Within rev-vdW-DF2, the band of the symmetric Si-Cl stretch of Cl bonded to Si (one mode per cell) at the reacting site after the step SiH2Cl2(g) → SiHCl2* + H* (at the two atoms of one dimer (bare Ge and bare Ge)) on (2×1) reconstruction of clean Ge(001) (2.6 nm² supercell) (remark: the product may have lower forms) is found to have a mean bond length ⟨r⟩ of the stretching bonds of 2.076 Å.
The band of the symmetric C-H stretch of CH3 bonded to Si (3 modes per cell) at the reacting site before the step O-SiMe3* + AlMe3 → O-AlMe2* + SiMe4 (earlier: SiMe3(NMe2) binds at O-H and loses NMe2 as HNMe2) on alpha-cristobalite SiO2 (101) surface carrying 4.9 × 10¹⁴ single silanols/cm² (1.6 nm² supercell) was studied in GGA-PBEsol, where its mean bond length ⟨r⟩ of the stretching bonds equals 1.104 Å.
Within r2SCAN+rVV10, the band of the Hf-O stretch of O bonded to Hf and two Zn (mixed with the symmetric Zn-O stretch of O bonded to Hf and two Zn; one mode per cell) at the reacting site after the step O-H* + O-HfCl3* → (O)2HfCl2* + HCl (earlier: HfCl4 binds at O-H and loses Cl as HCl) on a-InGaZnO4 with 6.9 surface OH sites per nm² (1.2 nm² supercell) (remark: one small patch, and a learned potential made the glass; the product may have lower forms) is found to have a mean bond length ⟨r⟩ of the stretching bonds of 1.934 Å, a longitudinal interatomic force constant (Cartesian IFC) of the bond of 21.4 eV/Å² and a portion of the band attributable to the stated motion of 67 %.
The band of the antisymmetric Zr-F stretch of F bonded to three Zr (mixed with the Zr-F stretch of F bonded to two Zr; one mode per cell) on fluorinated monoclinic ZrO2(-111), with 18.0 F per nm² (1.3 nm² supercell) was studied in GGA-PBEsol, where its mean bond length ⟨r⟩ of the stretching bonds equals 2.080 Å.
The band of the antisymmetric Ge-H stretch of GeH2 bonded to two Ge (mixed with the antisymmetric Ge-H stretch of GeH2 bonded to Ge; one mode per cell) at the reacting site after the step Ge2H6(g) → Ge2H5* + H* (at the two atoms of one dimer (bare Si and bare Ge)) on (2×1) reconstruction of clean Si(001) (2.4 nm² supercell) was studied in rev-vdW-DF2 (remark: the product may have lower forms), where its mean bond length ⟨r⟩ of the stretching bonds equals 1.544 Å.
The band of the C-H stretch of CH2 bonded to two Mo and O (the lower in wavenumber of 2 such; one mode per cell) at the reacting site after the step OMe* → H2C=O* + H* (earlier: OMe is adsorbed alone) on bare Mo(110) surface (1.1 nm² supercell) was studied in rev-vdW-DF2 (remark: the product may have lower forms), where its mean bond length ⟨r⟩ of the stretching bonds equals 1.154 Å.
Within r2SCAN+rVV10, the band of the C-O stretch of CO bonded to Ru (the higher in wavenumber of 2 such; one mode per cell) at the reacting site after the step Ru(dmbd)(CO)3 → Ru(dmbd)(CO)2* + CO (dmbd = 2,3-dimethylbutadiene) on hydroxylated α-Al2O3(0001), with 15.3 bridging OH per nm² (1.4 nm² cell) (remark: the product may have lower forms) is found to have a mean bond length ⟨r⟩ of the stretching bonds of 1.158 Å and a longitudinal interatomic force constant (Cartesian IFC) of the bond of 95.1 eV/Å².
The band of the antisymmetric Ru-C stretch of CH bonded to two C and Ru (one mode per cell) at the reacting site after the step O-H* + RuCp2 → O-Ru(C5H5)* + CpH on OH-covered monoclinic HfO2(-111) (2.3 terminal OH nm⁻², 2.3 bridging OH nm⁻²) (1.3 nm² supercell) was studied in GGA-PBEsol (remark: the product may have lower forms), where its mean bond length ⟨r⟩ of the stretching bonds equals 2.135 Å.
The band of the O-H stretch of OH bonded to Si (3 modes per cell) at the reacting site before the step O-H* + SiMe3(NMe2) → O-SiMe3* + HNMe2 on Si0.5Ge0.5(100), with OH on each dimer's Si and H on its Ge, on alternate sides of the row (1.2 nm² cell) was studied in rev-vdW-DF2 (remark: one random arrangement of the alloy), where its mean bond length ⟨r⟩ of the stretching bonds equals 0.973 Å.
The band of the Mo-O stretch of O bonded to Mo (one mode per cell) at the reacting site after the step MoO2Cl2 → MoO2Cl* + Cl* on ruthenium(0001) carrying a quarter monolayer of oxygen in hcp hollows, (2×2) (1.0 nm² supercell) was studied in r2SCAN+rVV10 (remark: the product may have lower forms), where its mean bond length ⟨r⟩ of the stretching bonds equals 1.690 Å and its longitudinal interatomic force constant (Cartesian IFC) of the bond equals 46.6 eV/Å².
The band of the symmetric N-H stretch of NH2 bonded to Si (one mode per cell) at the reacting site before the step N-HfCl3* + N2H4 → N-HfCl2(NHNH2)* + HCl (earlier: HfCl4 binds at N-H and loses Cl as HCl) on β-Si3N4(0001) with surface densities of 6.0 nm⁻² for NH2 and 6.0 nm⁻² for NH (1.5 nm² supercell) was studied in rev-vdW-DF2, where its mean bond length ⟨r⟩ of the stretching bonds equals 1.018 Å.
Within rev-vdW-DF2, the band of the C-H stretch of CH3 bonded to two Rh (the higher in wavenumber of 2 such; one mode per cell) at the reacting site before the step Me* + H* → CH4 (earlier: CH4 dissociates at a bond to H) on bare Rh(111) (1.0 nm² cell) is found to have a mean bond length ⟨r⟩ of the stretching bonds of 1.103 Å.
Within GGA-PBEsol, the band of the antisymmetric Ir-O stretch of O bonded to three Ir (2 modes per cell) at the reacting site after the step OH* → O* + H* (earlier: OH is adsorbed alone) on bare Ir(111) surface (1.0 nm² supercell) (remark: the product may have lower forms) is found to have a mean bond length ⟨r⟩ of the stretching bonds of 2.042 Å.